When the CdHg₂Zn₂S₅ (112̄0) surface in R3m (film thickness 6.0 Å) is calculated with PBEsol+D3(BJ), the calculated band gap is 1.9 eV.

When the LaScSe₂ (112̄0) surface in R3̄m (film thickness 15.9 Å) is calculated with DFT-PBEsol, the calculated band gap is 0.0 eV.

We ran AM05 on the YScAgZn (110) surface in F4̄3m (film thickness 9.8 Å) and found that its calculated band gap is 0.0 eV.

When the (010) surface of CoCu5Al4 in C2/m (5.9 Å film) is calculated with DFT-HSE06, the calculated band gap is 0.0 eV.

We ran DFT-r2SCAN on Mn₂Fe₂PtNi in Amm2 (remark: doubtful: it relaxed to a cell whose proportions differ from the given one's by over 8%) and found that its calculated band gap is 0.0 eV.

When the HfPdGa₂ (100) surface in Pnma (film thickness 6.5 Å) is calculated with HSE12s+SOC, the calculated band gap is 0.0 eV.

When a sheet of Bi₂In₃SbTe₉ in Cm (2-layer stack) is calculated with r2SCAN+SOC, the calculated band gap is 0.2 eV.

We ran DFT-HSE06 on the Zr₄CuSe₄S₄ (001) surface in F4̄3m (film thickness 15.6 Å) and found that its calculated band gap is 0.0 eV.